DFT results

rev-vdW-DF2//r2SCAN+rVV10 predicts that the reaction O-H* + SiMe2(C2H4CF3)(NMe2) → O-SiMe2(C2H4CF3)* + HNMe2 (SiMe2(C2H4CF3)(NMe2) = (dimethylamino)dimethyl(3,3,3-trifluoropropyl)silane) on methyl-terminated amorphous SiO₂ with residual OH (2.8 Si-CH₃ and 1.4 OH per nm²), a model of SiOCH (simulation cell cross-section 1.45 nm²) (remark: r2SCAN+rVV10 missed its lab check on barriers; one patch of a glass that a learned potential made; the slab may have a lower form) has a transition-state energy relative to the adsorbed state of 0.50 eV and a transition-state energy relative to the separated reactants of -0.38 eV.

HSE06-D3(BJ)//r2SCAN+rVV10 predicts that the reaction Si-H* + InMe3 → Si-InMe2* + CH4 (ligand exchange on a hydrogen-ended surface) on Si(111) with all top-layer Si atoms singly H-terminated (slab area 1.15 nm² per cell) (remark: not checked against measurements) has a barrier height ΔE‡ referenced to the adsorbed reactant state of 1.15 eV, a transition-state energy relative to the separated reactants of 0.60 eV, an Ea,rev (from adsorbed products) of 2.17 eV and an overall energy barrier including desorption (largest rise from any state to a subsequent one) of 1.15 eV.